Calculated properties

a-InZnO (In:Zn = 1:3), O atom (bonded to 3 Zn; to 4 Zn without the defect; 2.07 Å from the defect) at an O vacancy (charge +2; the missing O was bonded to 4 Zn; nearest metals Zn at 1.8 Å, Zn at 1.9 Å, Zn at 2.0 Å, Zn at 2.1 Å and Zn at 3.0 Å) by LAK on r2SCAN geometries (remark: such values missed their lab check; a learned potential made the glass) -> quadrupole coupling C_Q of ¹⁷O 3.50 MHz
first TS on the Al–N cleavage pathway for F⁻ attack on the AlN model cluster Al(OH)F(H₂O)-NHAl(OH)₂(H₂O) in aqueous solution, 3 further explicit waters, etchant at 1 mol/L, a path on which the metal first binds the new group; at this point: Al-F forms and H transfer by B3LYP-D4/C-PCM -> Al-N distance (bond to the leaving group) 1.924 Å, magnitude of the imaginary frequency 111 cm-1, Al-F distance (forming bond) 2.656 Å, angle between the forming bond and the bond to the leaving group 78 degrees
ordered Hf₀.₅Zr₀.₅O₂ [Pc], nitrogen-aluminum pair (N_O–Al_Hf), polar orthorhombic phase, Hf and Zr in alternate (001) planes, charge +3, spin 1/2, on the O site with 2 Hf and 1 Zr at a mean 2.11 Å, about C1 symmetry, nucleus: Zr with 7 O at 2.09 to 2.28 Å, 3.19 Å from the atom with the most spin by r2SCAN on HSE06 geometries (remark: the isotropic part is numerically unsure by about 3 MHz; the isotropic part lacks core polarization; in a test radical the isotropic part was over 25% off the all-electron value) -> isotropic ⁹¹Zr hyperfine coupling a -8.83 MHz
paratellurite (O₂Te), iridium-on-tellurium substitution (Ir_Te) by r²SCAN (remark: the spin is unsure) -> unpaired electrons (charge +2) 3, unpaired electrons (charge +1) 2, unpaired electrons (charge 0) 1, unpaired electrons (charge -3) 0.0, unpaired electrons (charge -5) 0.0, local moment on the Ir atom (charge +2, in its PAW sphere) 1.31 μB
low-density a-InGaZnO₄ model with ρ = 5.24 g·cm⁻³, O atom (bonded to 2 Ga and 1 Zn; 3.85 Å from the defect) at interstitial H (charge +1; as a hydroxyl; nearest metals Ga at 2.4 Å, In at 2.6 Å, Zn at 2.7 Å, Ga at 2.9 Å and Zn at 3.4 Å) by HSE06 on r2SCAN geometries (remark: such values missed their lab check; a learned potential made the glass) -> quadrupole coupling C_Q of ¹⁷O 5.67 MHz
polar Pca2₁ ZrO₂ containing La on 6.25% of cation sites together with compensating O-site vacancies on 1.56% of O sites, clamped to the polar phase's (001) plane at -3% biaxial strain, in its own lowest orientation, one quasi-random Zr30La2O63 cell by LDA (remark: not checked against measurements) -> energy relative to the polar Pca21 film -55.7 meV per formula unit
gaseous W(O)Me, name: methyloxotungsten by binary-encounter-Bethe (BEB) theory on G0W0 levels//ωB97X-D3(BJ) (remark: not checked against measurements) -> electron-impact ionization rate coefficient (Maxwellian electrons, kT = 2 eV) 5.4e-16 m³/s, electron-impact ionization rate coefficient (Maxwellian electrons, kT = 3 eV) 3.5e-15 m³/s, electron-impact ionization rate coefficient (Maxwellian electrons, kT = 5 eV) 1.9e-14 m³/s, electron-impact ionization rate coefficient (Maxwellian electrons, kT = 10 eV) 8.4e-14 m³/s
beta-Ga₂O₃ [C2/m], silicon-magnesium pair (Si_Ga–Mg_Ga), charge +1, spin 1/2, on the Ga site with 4 O at a mean 1.84 Å and the Ga site with 6 O at a mean 2.00 Å, about C1 symmetry, nucleus: O with 3 Ga at 1.85 to 1.94 Å, 2.72 Å from the atom with the most spin by HSE06 -> isotropic ¹⁷O hyperfine coupling a -8.76 MHz, axial ¹⁷O hyperfine coupling b (A∥ = a + 2b) -8.08 MHz, quadrupole coupling eQVzz/h of ¹⁷O 6.79 MHz, field-gradient asymmetry η 0.02, net spin on the atom (in its Voronoi cell) 0.043 electrons, net s spin on the atom (in its PAW sphere) 0.001 electrons
8-formula-unit CaTiO₃ perovskite supercell with 4 Na substituted for Ca and 4 Ta for Ti, one quasi-random cell, stress-free, space group P1, pseudocubic axes a ≤ b ≤ c by PBEsol on r2SCAN+rVV10 geometries (remark: this method missed its lab check) -> optical permittivity along a 5.67, optical permittivity along b 5.61, optical permittivity along c 5.52
polar orthorhombic Hf₀.₅Zr₀.₅O₂ (space group Pca2₁), (011) film at 0% biaxial strain, one quasi-random Hf16Zr16O64 cell, uniform polarization reversal through the tetragonal structure by r2SCAN+rVV10 (remark: not checked against measurements) -> switching barrier 63.7 meV per formula unit, spontaneous polarization (half the charge switched along c) 53.8 μC/cm², spontaneous polarization (normal to the film) 37.9 μC/cm²
α-Ge, sulfur-indium pair (S_Ge–In_Ge), in its lowest form at each charge by HSE06 -> transition level above the valence band top at a hydrostatic volume change of -1.5% (0/-1) 0.731 eV, transition level above the valence band top at -2% biaxial strain in the (001) plane in the most favourable orientation (0/-1) 0.539 eV
cubic O₃Y₂ [Ia3̄], hafnium-calcium pair (Hf_Y–Ca_Y), in its lowest form at each charge by HSE06 (remark: the supercell may bias an open shell's anisotropy; unreliable, as a carrier is only weakly bound; not checked against measurements) -> slope of the formation energy with tensile biaxial strain in the (001) plane (charge -1, Fermi level at the valence band top, minimum over orientations) 19 meV/%, slope of the formation energy with tensile biaxial strain in the (001) plane (charge -1, Fermi level at the valence band top, maximum over orientations) 28 meV/%, slope of the formation energy with tensile strain under uniaxial stress along [110] (charge -1, Fermi level at the valence band top, minimum over orientations) -5 meV/%, slope of the formation energy with tensile strain under uniaxial stress along [110] (charge -1, Fermi level at the valence band top, maximum over orientations) 24 meV/%